DFT-r2SCAN gives orthorhombic V₁₂IrSn₃ in No. 47 an elastic stiffness constant C44 of 49.9 GPa, an elastic stiffness constant C55 of 66.2 GPa and an elastic stiffness constant C66 of 61.5 GPa.

r2SCAN+rVV10 predicts that MgGa2Te4 in I-4 has a basal-plane hole effective mass of 0.83 m_e and a hole eff. mass (c direction) of 0.80 m_e.

DFT-r2SCAN predicts that monoclinic Mg₃RhIn in No. 12 has a N(EF) of 0.41 per eV per atom.

DFT-r2SCAN gives La2Cu4AlGe3 in P-4m2 an atomic volume of 18.1 A^3/atom.

DFT-r2SCAN predicts that tetragonal BaPdInSn₂ in No. 107 has an ε2^inter(0.5 eV) of 114, an ε2^inter(0.75 eV) of 78, an ε2^inter(1 eV) of 35, an ε2^inter(1.25 eV) of 21, an ε2^inter(1.5 eV) of 16 and an ε2^inter(2 eV) of 12.

r2SCAN+rVV10 gives tetragonal Cs₂AgCaBr₆ in No. 123 a ΔEf of -1.64 eV per atom.

DFT-r2SCAN gives La3Cu2Zn2As4 in P-3m1 a lightness (L*) of 69, a color coordinate a* of 1, a b* value of 0.00 and a CIELAB chroma of 1.

r2SCAN+U predicts that rhombohedral UGeCl₆ in No. 148 has a magnetisation μ0M of 0.10 T.

DFT-r2SCAN gives the 119Sn Mössbauer spectrum of LaMgPd4Sn2 in R-3m a δ(Sn) relative to CaSnO₃ or SnO₂ of 1.59 mm/s, a Mössbauer quadrupole splitting of tin of -0.31 mm/s, a tin electric field gradient (Vzz) of 3.72 ×10²¹ V/m² and a ηQ(Sn) of 0.00.

r2SCAN+U gives monoclinic Na₂VO(P₂O₇) in No. 14 a ΔEf of -2.52 eV per atom.

DFT-r2SCAN gives hexagonal La₅Pb₃ in No. 193 a Pb magnetic moment of -0.06 Bohr magnetons.

DFT-r2SCAN gives tetragonal Y₅GeSe₄ in No. 87 a shortest Y–Ge distance of 2.81 angstrom and a shortest Y–Se distance of 2.89 angstrom.